Within r²SCAN, a neutral F vacancy (V_F) in BaSbF5 in Pbcm, no. 57 (Wyckoff 4d, x = 0.12, y = 0.2, z = 0.25, fluorine-rich growth conditions) is found to have a unrelaxed formation energy of 5.41 eV and a change of net moment of 1 μB.
A neutral Si vacancy (V_Si) in Hf3Co2Si3 in Cmcm, no. 63 (8f (0, 0.11, 0.04), under silicon-rich growth conditions) was studied in r²SCAN, where its unrelaxed formation energy equals 3.73 eV and its change of net moment equals 1.2 μB.
Within r²SCAN, a neutral Ge vacancy in Ni5Ge3 in C2/c (site 8f at 0.15 0.07 0.55, Ge-rich) is found to have a unrelaxed formation energy of 2.26 eV and a change of net moment of 0.0 μB.
A neutral Ir vacancy in IrIn2 in Fddd (Ir-rich) was studied in r²SCAN, where its unrelaxed formation energy equals 0.99 eV and its change of net moment equals 0.0 μB.
A neutral Se vacancy (V_Se) in TeSe2 in C2, no. 5 (Se-rich limit) was studied in r2SCAN+rVV10, where its unrelaxed formation energy equals 1.49 eV and its change of net moment equals 0.0 μB.
Within r²SCAN, a neutral Ge vacancy (V_Ge) in MnFeGe in P-3m1, no. 164 (Ge-rich limit) is found to have a unrelaxed formation energy of 2.22 eV and a change of net moment of 1.6 μB.
A neutral B vacancy (V_B) in Fe2B7 in Pbam, no. 55 (Wyckoff position 4h (0.05, 0.87, 0.5), in the B-rich limit) was studied in r²SCAN, where its unrelaxed formation energy equals 1.52 eV and its change of net moment equals 0.3 μB.
Within r²SCAN, a neutral U vacancy (V_U) in double perovskite Ba2MgUO6 (U-rich limit) is found to have a unrelaxed formation energy of 22.38 eV and a change of net moment of 0.0 μB.